compound & space group & method & remark & highest zone-center phonon [cm⁻¹] \\
\hline
IrO6Sr2V & I4/m, #87 & PET-OMat-S (machine-learned potential) & without LO-TO splitting & 636 \\
BaFe2PBi & I4mm & MACE-MPA-0 (machine-learned potential) & without LO-TO splitting & 371 \\